Compound & System & Theory & Remark & E$_{TS}$ relative to the separated reactants [eV] & Transition-state energy relative to the adsorbed state [eV] & TS energy on the inhibited surface relative to that on the uninhibited surface, each at its best site [eV] \\
\hline
a-SiO$_2$ with an OH site density of 4.1 sites/nm² & reaction Mo(CO)6 → Mo(CO)5* + CO at a full inhibitor layer of 2,2,6,6-tetramethyl-3,5-heptanedione (enol) (bound by Hthd + OH* → C11H19O2* + H2O; 1.4 per nm²), simulation cell cross-section 1.45 nm² & optB88-vdW//r2SCAN+rVV10 & not checked against measurements; an unconfirmed saddle; one patch of a glass that a learned potential made; the reference layer relaxed to a lower form; the slab has a lower form & 1.04 & 1.80 & 0.89 \\